First-principles data

tetragonal Co₂Ni in I4/mmm, No. 139, (110) face, 6.9 Å slab by PBEsol+DMFT → maximum dynamically screened moment of a d shell in the paramagnetic state 1.323 μB, maximum short-time (τ = 0) d-shell moment 1.775 μB, QP mass enhancement 2.997